formula	space group	case	functional	maximum long-time d-shell magnetic moment in the paramagnetic phase [μB]	max. d-shell μ_inst [μB]
monoclinic Cr3S8Sn2	C2/m	same cell size and shape as Sn2Cr3Se8	PBEsol+DMFT	3.170	3.402